| formula | system | functional | remark | nuclear quadrupole coupling constant C_Q of ¹⁷O [MHz] |
|---|---|---|---|---|
| InGaZnO<sub>4</sub> (amorphous, low density, 5.24 g/cm³) | O atom (bonded to 1 In, 1 Ga and 1 Zn; 3.97 Å from the defect) at an O vacancy (charge +2; the missing O was bonded to 1 In, 1 Ga and 1 Zn; nearest metals In at 2.2 Å, Zn at 2.7 Å, Ga at 2.8 Å, Zn at 3.0 Å and Zn at 3.2 Å) | LAK on r2SCAN geometries | such values missed their lab check; a learned potential made the glass | 3.56 |